luzonite-type AlAs4Ga3, interstitial W atom (W_i), an ordered alloy / HSE06 / W–Ga nearest-neighbour bond length for charge +3 2.68 Å / W–Ga nearest-neighbour bond length for charge +2 2.59 Å / W–Ga nearest-neighbour bond length for charge +1 2.60 Å / W–Ga nearest-neighbour bond length for charge 0 2.55 Å